According to HSE06, Cd4Al2AsPN8 (Pm, no. 6) (remark: doubtful: it includes the strain energy of another functional's geometry) has an energy of mixing from Cd2AlPN4 and Cd2AlAsN4 in the Pmn21 structure of 5.183 meV/atom.